We ran LAK on r²SCAN geometries on an In atom (neighbours O at 2.04, 2.09, 2.10, 2.18 and 2.26 Å; nearest metal In at 3.13 Å; 4.93 Å from the defect) at an O vacancy (charge +1; the missing O was bonded to 2 Ga and 1 Zn; nearest metals Ga at 1.8 Å, Ga at 2.0 Å, Zn at 2.5 Å, Zn at 3.1 Å and In at 3.3 Å) in amorphous InGaZnO4 (cooled at 270 K/ps) (remark: a learned potential made the glass; this form is never the stable one in HSE06) and found that its net s spin on the atom (in its PAW sphere) is 0.002 electrons, its net p spin on the atom (in its PAW sphere) is 0.002 electrons and its net d spin on the atom (in its PAW sphere) is 0.001 electrons.